Mg2V3O8 [C2/m], (100) surface, 9.8 Å film; HSE (remark: doubtful: the cell isn't fully relaxed); net magnetization: 0.23 μ_B/atom
Ca4S3 [R-3m]; r²SCAN; volume per atom: 26.0 Å^3/atom
SbSeCl [P63mc], sheet, 1 layer; LDA; theoretical smallest valence-to-conduction band gap at the same k-point: 1.708 eV
Pt2S2Se4Zr [Cm], freestanding sheet, thickness 1 layer; r2SCAN+D3(BJ) (remark: doubtful); E_vac − E_CBM: 4.83 eV
Al3Ga5Se5Te3 [P3m1], Fe at the Ga position (site 4 of 5), sublattice concentration 1/15; r2SCAN+D3(BJ) (remark: doubtful: the moment doesn't fit the electron count, so bands are partly filled on this k-mesh); net μ_spin per cell: 4.634 μ_B; maximum local spin moment: 3.608 μ_B
B19 IrW, (001) surface plane, 19.2 Å thin film; r2SCAN+rVV10 (remark: doubtful: it includes the strain energy of another functional's geometry); surface energy: 3.04 J/m²
Ca3Gd4O9 [R3]; r²SCAN; maximum local spin moment: 6.765 μ_B
CHf8N4 [R-3m], W at the Hf position (3-fold site), sublattice concentration 1/32; BEEF-vdW (remark: doubtful: it includes the strain energy of another functional's geometry); ΔE_sub: 1.99 eV
AlPt5Zn2 [Pbam], Pd at the Pt position (next to 1 Al, 7 Pt and 4 Zn), sublattice concentration 1/20; HSE; mean density of states in a window of roughly ±0.4 eV centred on EF: 0.269 states/eV per atom
YCu4P2 [P42/mnm], (001) surface, 5.6 Å film; optB86b-vdW; mean density of states in a window of roughly ±0.2 eV centred on EF: 0.348 states/eV per atom
gold monoiodide (AuI) [C2/m], neutral Au vacancy defect (site 1 of 2), supercell of 32 atoms; HSE06+D3(BJ); theoretical widest gap in the density of states around EF: 2.102 eV; theoretical energy separation between the highest filled and lowest empty states: 0.000 eV
BaMgBiF [P4/nmm]; PET-MAD-S 1.6 (machine-learned potential); bulk elastic modulus: 37 GPa
CsO [Cmce], (110) surface, 10.6 Å film; GGA-PBEsol; E_vac − E_CBM: 0.82 eV
Co3NiS6Se2 [C2/m]; r²SCAN; mean density of states in a window of roughly ±0.4 eV centred on EF: 0.532 states/eV per atom
NbVMoAl [Ama2]; PET-OMAD-S (machine-learned potential); volume per atom: 15.2 Å^3/atom
tetragonal zirconium trialuminide, (100) surface plane, 10.0 Å thin film; LDA; work function φ: 4.45 eV [measured: ZrAl3 (phase not stated): work function 3.31 eV (1400 K, approximate)]
NSc2 [P6_3mc], (11-20) surface plane, 9.6 Å thin film; HISS (remark: doubtful: it includes the strain energy of another functional's geometry); surface energy: 1.73 J/m²
MgInF5 [C2/c], Tl substituting for In, 1 in 4; HSE; theoretical widest gap in the density of states around EF: 6.103 eV; theoretical energy separation between the highest filled and lowest empty states: 6.103 eV
Ag2GeHgO2Te2 [C2]; GGA-PBEsol; average distance from O to its 4 nearest neighbors: 2.322 Å
NaAlI4 [I-4], Si substituting for Al, 1 in 8; B1WC; theoretical widest gap in the density of states around EF: 2.262 eV; theoretical energy separation between the highest filled and lowest empty states: 1.148 eV; net μ_spin per cell: 1 μ_B; maximum local spin moment: 0.197 μ_B
NiTi2Zn5 [I4/mmm], neutral antisite Ti on the Zn sublattice (next to 4 Ni and 8 Zn), supercell of 32 atoms; GGA-PBEsol; mean density of states in a window of roughly ±0.4 eV centred on EF: 0.650 states/eV per atom
Ti5In4Al [P4/mmm], (101) surface, 11.6 Å film; HSEsol; mean density of states in a window of roughly ±0.2 eV centred on EF: 0.568 states/eV per atom
NbNiSi [Imma], neutral Ni vacancy defect, 36-atom supercell, elemental reference states; PET-OMat-S (machine-learned potential); defect formation enthalpy ΔHf: 2.10 eV
Cu2RhSe4 [P2/m], (001) surface plane, 5.7 Å thin film; HSE; theoretical band gap: 0.00 eV